First-principles data

Within DFT-r2SCAN, CsMnBr<sub>3</sub> (space group Pm-3m, no. 221) is found to have an electron effective mass of 0.80 electron masses.

Ba<sub>4</sub>Ga<sub>6</sub>O<sub>12</sub>S (space group I-43m, no. 217) was studied in DFT-HSE06, where its calculated band gap equals 3.48 eV.

La<sub>2</sub>IrIn<sub>8</sub> (space group P4/mmm, no. 123) (uniaxial strain ∥ [110]: -1%) was studied in DFT-r2SCAN, where its mean transverse strain equals 0.274 %.

Within r²SCAN+D3(BJ), CF<sub>2</sub>OS (space group P2<sub>1</sub>/c, no. 14) (under biaxial strain of -2.25% in the (010) plane, other dimensions fixed) (remark: doubtful) is found to have a hole mass (harmonic mean over directions) of 3.252 m_e.